{"formula": "BNbW2", "sg": "P42/n, no. 86", "xc": "r2SCAN", "shear modulus G [GPa]": 123, "elastic modulus (E) [GPa]": 322}
{"formula": "SrHf20S12", "sg": "P2/m", "xc": "r2SCAN", "mass density [g/cc]": 10.01, "energy above the convex hull of competing phases [meV per atom]": 47, "crystal binding energy relative to isolated atoms [eV atom⁻¹]": 6.25, "D(EF) [per eV per atom]": 0.22}
{"formula": "BaCs2O6Sn2", "sg": "I4/mmm, no. 139", "xc": "r2SCAN", "bulk elastic modulus [GPa]": 54}
{"formula": "PdSSe", "sg": "P21, no. 4", "xc": "r²SCAN+rVV10", "magnetic moment per atom [μB per atom]": 0.00}
{"formula": "ordered Ge0.05Si0.95C(010) slab", "sg": "Pm, no. 6", "xc": "r²SCAN+rVV10", "electron affinity (semilocal DFT) [eV]": 3.32}
{"formula": "Pd2Ta(112) slab", "sg": "I4/mmm, no. 139", "xc": "r2SCAN", "work function φ [eV]": 3.90}
{"formula": "AgS", "sg": "R-3m, no. 166", "xc": "HSE06", "calculated E_gap [eV]": 0.00}
{"formula": "BePd39Sc7SiSn8(010) slab", "sg": "Imm2, no. 44", "xc": "r2SCAN", "work function φ [eV]": 4.68}